First-principles data

| Compound | Case | Method | Remark | Result |
|---|---|---|---|---|
| Al on Zr's site in a stack of amorphous ZrO2 between TiN(001) electrodes with 5.2 more O per nm² | 2.5 Å from the electrode's outer plane at interface 1, at a site bonded to 1 N + 6 O, 8.6×10¹³ per cm² | PBEsol | one site in one model; includes a wider rearrangement of the stack; not checked against measurements | defect formation energy, Fermi level at that of the electrode, fcc Al and hcp Zr references 2.37 eV |
| Al_Si in the a-HfO₂/a-SiO₂ stack between TiN(001) contacts with 1.7 excess O per nm² | 2.9 Å from the electrode's outer plane at interface 2 (with the amorphous SiO2), at a site bonded to 4 O, 8.6×10¹³ per cm² | r²SCAN | one site in one model; not checked against measurements | formation energy at the electrode's Fermi level (against fcc Al and Si) -0.69 eV |
| Ti vacancy in a stack of monoclinic HfO2(001) between TiN(111) electrodes | in the outermost electrode layer at interface 1, site coordinated by 1 Hf, 3 N and 1 O, areal density 6.3×10¹³ cm⁻² | r²SCAN | one site in one model; the defect moves or rebonds away from this site; not checked against measurements | ΔHf at the metal electrode's Fermi level, hcp Ti reference 2.05 eV |
| extra O atom at an interstitial site in a stack of monoclinic HfO₂(001) between Ti₃AlC(001) electrodes | monoclinic HfO₂ side of interface 1, 4.7 Å from the outer electrode plane, sheet density 7.5×10¹³ cm⁻² | LAK | one site in one model; the defect moves or rebonds away from this site; includes a wider rearrangement of the stack; far spins add noise; only one void was searched; not checked against measurements | formation energy with the electron reservoir at the electrode Fermi level and O₂ molecules as the atomic reservoir -5.55 eV |
| interstitial-type Cl defect in an electrode/dielectric/electrode stack of Ru(0001) and amorphous Al₂O₃ | 2.0 Å from the terminating plane of the electrode at interface 1, density per area 10.5×10¹³ cm⁻² | PBEsol | one site in one model; not checked against measurements | formation energy with the electron reservoir at the electrode Fermi level and Cl₂ molecules as the atomic reservoir -2.52 eV |
| Sc_Hf in an MIM capacitor (monoclinic HfO₂(010) dielectric, Mo(110) electrodes, 5.6 extra O/nm²) | N = 9.4×10¹³ cm⁻², m-HfO₂ site coordinated to 7 O, 3.2 Å from the electrode's outermost plane at interface 1 | LAK | one site in one model; not checked against measurements | E_f(EF = EF,electrode) relative to hcp Sc and hcp Hf -0.17 eV |